Q: What does r2SCAN meta-GGA give for cubic Cu(310) surface [Im-3m]?
A: The surface energy σ is 1.79 J/m².
Measurements on Cu (Fm-3m) find a mean surface energy of 1.78 J/m².

Task: estimate the r2SCAN+rVV10 with HSE06 band edges result for a cubic BaTe(100)/rock-salt TbN(100) heterostructure (remark: 4f levels left out).
Answer: VBO (BaTe relative to TbN) -0.672 eV and CBO (BaTe relative to TbN) 0.643 eV